compound; space group; theory; remark; result
MgCoFe2Mo2O8; C2/m; r2SCAN+U; -; bulk modulus B 182 GPa
Ta₄Si₃; P4/mbm; DFT (r2SCAN); -; formation energy -0.5 eV/atom
Zn3TeS2; Cc; DFT (r2SCAN); -; bulk modulus B 66 GPa
PdGaAl; F-43m; DFT (r2SCAN); -; calculated energy band gap 0.0 eV
ScCrF5; P21/m; r2SCAN+U; the magnetic order is undecided; magnetization M 0.6 Bohr magnetons per atom
Cu₅C₂S; P1; DFT (r2SCAN); -; volume per atom 13 Å3/atom
Ga₅ScAs; Cm; DFT (r2SCAN); -; volume per atom 20 Å3/atom
CoLiBr₂F; C2/m; r2SCAN+U; -; magnetization M 0.0 Bohr magnetons per atom